Simulation summary

With rev-vdW-DF2, we obtain for Ca on W's site in free-standing monolayer 2H-WSe2 (remark: not checked against measurements) a defect formation energy at q = 0 with bulk fcc Ca and bcc W reservoirs of 1.55 eV.
Calculations on the Cl_Se + V_Se pair on opposite faces of a free-standing 2H-MoSe2 monolayer with rev-vdW-DF2 (remark: not checked against measurements) yield a formation enthalpy of the neutral defect with respect to Cl2(g) and Se(s) of 2.77 eV.